Formula, Space group, Case, Theory, Remark, Result
Fe7Ga, "I4/mmm, tetragonal", +3% biaxial strain in the (110) plane, r2SCAN+rVV10, -, DOS near E_F (about ±0.2 eV) 0.502 states/eV per atom; spin polarization ratio near the Fermi energy -35.95 %; maximum local spin moment 2.758 μ_B; strain energy 8.683 meV/atom; half-trace of the in-plane stress tensor (compression negative) 4.168 GPa
RbMgP, P4/nmm, -, GGA-PBEsol, -, Debye temperature from elastic constants 284.7 K
Zr2WTa3, "R-3m, rhombohedral", -, EAM (force field), doubtful: it relaxed to a cell whose proportions differ from the given one's by over 8%, G_H 58.00 GPa; isotropic Young's modulus in the Voigt–Reuss–Hill (VRH) scheme 154.9 GPa; single-crystal elastic constant C11 265.5 GPa; single-crystal elastic constant C12 134.1 GPa; single-crystal elastic constant C13 106.2 GPa; single-crystal elastic constant C33 207.9 GPa
LiHSe (lithium hydrogen selenide), "Cc, monoclinic", -1.6% uniaxial strain along [001], PET-OMat-S (machine-learned potential), -, "strain energy 0.339 meV/atom; σ (uniaxial, tension positive) -0.385 GPa"